First-principles data

α-cristobalite SiO2(101) with 4.9 single silanols per nm², reaction O-SbI2* + H2O → O-SbI(OH)* + HI (co-reactant's ligand exchange; following O-H* + SbI3 → O-SbI2* + HI; the grafted Sb is bonded to one O of the surface), 1.63 nm² cell / transition-state theory on rev-vdW-DF2//r²SCAN+rVV10 (remark: r2SCAN+rVV10 missed its lab check on barriers; a lower path may exist; the products lie above the transition state) / base-10 logarithm of the rate constant (s⁻¹) at 300 °C, with the adsorbed state as the initial state: 3.8 / base-10 logarithm of the rate constant (s⁻¹) at 400 °C, with the adsorbed state as the initial state: 5.0